| crystal | case | functional | remark | binding energy Eb of the hafnium 4f7/2 level with respect to the vacuum level of the surface without adsorbates (calibrated to one measured line) [eV] |
|---|---|---|---|---|
| amorphous HfO2 with 6.7 OH per nm² | surface Hf atom (bonded to 6 O, and to O of the adsorbate; 3.2 Å below the adsorbate-free surface's top heavy atom) beside intact adsorbed EtCOOH, coverage 0.84 per nm² | HSE06 ΔSCF on r²SCAN+rVV10 geometries | its lab check passed, but had no case like this; one small patch, and a learned potential made the glass; its calibration, in a metal, may not carry over; less sure for a transition metal in a compound | 20.90 |